compound, space group, system, method, result
MgGeN₂, P3m1, -1.6% uniaxial strain along [0001], PBE+D3, total energy per atom referenced to zero strain 2.610 meV/atom; longitudinal stress in uniaxial tension (+) or compression (−) -4.150 GPa
IrTi₃Si₄, Pm, -, r²SCAN, volume per atom 14 Å³ per atom